First-principles data

NaNbO6Te (#146) was studied in hybrid DFT (HSE06), where its calculated lowest direct bandgap equals 3.82 eV and its calculated band gap including spin-orbit coupling equals 3.66 eV.